crystal & system & method & remark & binding energy Eb of the oxygen 1s level with respect to the vacuum level of the surface without adsorbates (calibrated to one measured line) [eV] & binding energy offset of the oxygen 1s photoemission peak from the substrate's own peak [eV] \\
\hline
amorphous SiO2 with a surface OH density of 4.1 nm⁻² & surface O atom (bonded to H and Si, and to Ta of the adsorbate; donating an H bond to O; 0.1 Å below the adsorbate-free surface's top heavy atom) beside intact adsorbed TaCl5, surface coverage 0.69 nm⁻² & HSE06 ΔSCF on r²SCAN+rVV10 geometries & its lab check passed, but had no case like this; one small patch, and a learned potential made the glass; the surface is metastable, as it has a lower form & 538.72 & 0.55 \\